{"compound": "ZnV2S4", "space_group": "Ima2", "method": "DFT-r2SCAN", "average volume of zinc atoms by Bader partitioning [Å^3]": 13.2, "average volume of vanadium atoms by Bader partitioning [Å^3]": 9.7, "average volume of sulfur atoms by Bader partitioning [Å^3]": 23.2}
{"compound": "SrNi4SbAs2", "space_group": "P4/mmm", "method": "DFT-r2SCAN", "average volume of strontium atoms by Bader partitioning [Å^3]": 18.9, "average volume of nickel atoms by Bader partitioning [Å^3]": 13.7, "average volume of antimony atoms by Bader partitioning [Å^3]": 20.4, "average volume of arsenic atoms by Bader partitioning [Å^3]": 23.6}
{"compound": "Ac4CoBr5", "space_group": "Immm", "method": "r2SCAN+rVV10", "average volume of cobalt atoms by Bader partitioning [Å^3]": 31.7, "average volume of actinium atoms by Bader partitioning [Å^3]": 29.7, "average volume of bromine atoms by Bader partitioning [Å^3]": 38.3}
{"compound": "CrRh2Ir", "space_group": "P4/mmm", "method": "DFT-r2SCAN", "average volume of chromium atoms by Bader partitioning [Å^3]": 9.3, "average volume of rhodium atoms by Bader partitioning [Å^3]": 14.3, "average volume of iridium atoms by Bader partitioning [Å^3]": 16.6}
{"compound": "Rh4AgGa5", "space_group": "P4/mmm", "method": "DFT-r2SCAN", "average volume of rhodium atoms by Bader partitioning [Å^3]": 16.4, "average volume of silver atoms by Bader partitioning [Å^3]": 17.7, "average volume of gallium atoms by Bader partitioning [Å^3]": 11.7}
{"compound": "Ra4NpN5", "space_group": "I4", "method": "DFT-r2SCAN", "average volume of radium atoms by Bader partitioning [Å^3]": 29.1, "average volume of neptunium atoms by Bader partitioning [Å^3]": 16.2, "average volume of nitrogen atoms by Bader partitioning [Å^3]": 17.3}
{"compound": "LuYO3", "space_group": "P6_3/mmc", "method": "DFT-r2SCAN", "average volume of lutetium atoms by Bader partitioning [Å^3]": 12.9, "average volume of yttrium atoms by Bader partitioning [Å^3]": 12.9, "average volume of oxygen atoms by Bader partitioning [Å^3]": 15.8}
{"compound": "Li2PtO3", "space_group": "C2/m", "method": "DFT-r2SCAN", "average volume of lithium atoms by Bader partitioning [Å^3]": 3.0, "average volume of platinum atoms by Bader partitioning [Å^3]": 12.2, "average volume of oxygen atoms by Bader partitioning [Å^3]": 12.5}